Formula, Space group, Case, Functional, Remark, Result, measured
Ca₂LaIr, Pnma, "(001) surface, 9.8 Å film", DFT-PBEsol, -, calculated bandgap energy 0.00 eV, -
β-TaNO, P2₁/c, "substitutional Co on the Ta site, 1 in 8", N12, doubtful: it includes the strain energy of another functional's geometry, ΔE_sub 7.66 eV, -
PbAlO₃, Pm3̄m, -, DFT-r2SCAN, -, calculated bandgap energy 0.00 eV, -
Mg₂Ge₃O₈, P6₃mc, "substitutional Cu on the Mg site (4-fold site), 1 in 4", DFT-PBEsol, -, ΔE_sub 5.15 eV, -
SrV₂O₆, C2/m, "substitutional Y on the Sr site, 1 in 6", DD-PBE0, -, calculated largest eigenvalue gap in the neighborhood of the Fermi level 3.142 eV; total spin magnetic moment of the cell 1 Bohr magnetons; highest spin moment of any atom 0.210 Bohr magnetons, -
rhombohedral Ge₄Sb₂Te₇, -, "substitutional Bi on the Te site (site 4 of 4), 1 in 28", r2SCAN+rVV10, -, ΔE_sub 0.94 eV, -
PbSnSSe, Cm, "(010) surface, 8.5 Å film", DFT-HSE06, -, calculated minimum direct energy gap 1.676 eV, -
Rb₃KZn₂SnPb, Pm, -, DFT-r2SCAN, -, mh* (harmonic average over directions) 1.101 m₀; formation energy referenced to the Pm phases of Rb₃KZn₂Pb₂ and Rb₃KZn₂Sn₂ 0.297 meV per atom, -
ZrTiSn₂S₈, P2/m, "substitutional Cl on the S site (next to 2 Sn and 1 Ti), 1 in 16", vdW-DF, doubtful: it includes the strain energy of another functional's geometry, ΔE_sub -1.31 eV, -
Sr₄RhAg₂, C2/m, "(110) surface, 8.8 Å film", DFT-PBEsol, -, E_vac − EF 2.51 eV, -
HfVGe, P4/nmm, "(100) surface, 11.0 Å film", PET-MAD-S 1.6 (machine-learned potential), -, surface energy per unit area 2.51 J/m2, -
Nb3V4Sn2, P-3m1, "neutral V vacancy (next to 1 V), 36-atom cell", DFT-r2SCAN, "doubtful: the cells may be in different spin or electronic states, so their differences needn't come from the stated change", maximum host-atom displacement Δr_max 0.181 Å, -
ordered Sn₀.₃₁₂₅Ge₀.₆₈₇₅, P1, "neutral vacancy on the Sn sublattice (site 1 of 5), 48-atom cell, Ge-rich", DFT (LDA), doubtful: it includes the strain energy of another functional's geometry, formation energy 0.57 eV, -
Ti₃Co₂Si₃, Cmcm, -, DFT (LDA), doubtful: it includes the strain energy of another functional's geometry, formation enthalpy -0.87 eV per atom, -
Co₅Pt₂, C2/m, "(001) surface, 17.1 Å film", HSEsol, -, magnetic moment per atom 1.56 μB per atom, -
K₃InBr₄, I4/mmm, "(100) surface, 6.5 Å film", r2SCAN+D3(BJ)-ATM, -, E_vac − E_CBM 1.24 eV, -
HfCoGe₂, P4/nmm, "(100) surface, 11.3 Å film", GAM, -, density of states within about 0.2 eV of the Fermi energy 0.544 states/eV per atom, -
FeTa₂O₆, C2/m, -, DFT-r2SCAN, -, highest spin moment of any atom 3.494 Bohr magnetons, FeTa2O6 (P42/mnm): ordered moment 4.08 μB (for Fe)
D022 NbPd3, I4/mmm, "Pb substituting for Nb, 1 in 9", DFT-r2SCAN, -, ΔE_sub 0.84 eV, -
PtPd4Cu4, I4/mmm, -, DFT-HSE06, -, density of states within about 0.2 eV of the Fermi energy 0.337 states/eV per atom, -
MoAl12, Im-3, "Co substituting for Al, 4.17% Co", DFT (LDA), -, density of states within about 0.4 eV of the Fermi energy 0.486 states/eV per atom, -
Mg3CdHgSeTe4, P1, -, DFT-PBEsol, -, effective mass of electrons 0.12 m₀, -
Ag₂Nb₂SeS₅, Cm, -, DFT-HSE06, doubtful: it includes the strain energy of another functional's geometry, formation enthalpy -0.74 eV per atom, -
Ta₂WMoO₁₁, R3m, -, DFT-HSE06, doubtful, mh* (harmonic average over directions) 2.088 m₀, -
GaAl₃N₂As₂, Pm, "neutral Al antisite on the Ga site, 32-atom cell", DFT-r2SCAN, -, density of states within about 0.4 eV of the Fermi energy 0.027 states/eV per atom, -
Ta₂WMo₃N₄, P4mm, "substitutional O on the N site (site 2 of 4), 1 in 16", r2SCAN+rVV10, -, ΔE_sub -0.69 eV, -
Hf3Ta3ZrV2, R3, -, DFT (LDA), doubtful: it includes the strain energy of another functional's geometry, formation energy referenced to the P3m1 phases of HfTaZr and HfTaV -14.23 meV per atom, -
brannerite-type ZnV₂O₆, -, -, DFT (LDA), doubtful: it includes the strain energy of another functional's geometry, formation enthalpy -2.42 eV per atom, -
HfPt₄Se₁₀, P3̄m1, -, rev-vdW-DF2, -, density of states within about 0.4 eV of the Fermi energy 0.212 states/eV per atom, -
beta-Cr₂N, P3̄1m, -, DFT-HSE06, -, density of states within about 0.4 eV of the Fermi energy 0.615 states/eV per atom, -
CdZn4S2Te3, Cm, -, DFT-HSE06, -, calculated largest eigenvalue gap in the neighborhood of the Fermi level 1.381 eV; calculated energy separation between the highest filled and lowest empty states 1.381 eV, -
Ti₁₃Ni₂, P1̄, -, DFT-HSE06, -, calculated bandgap energy 0.00 eV, -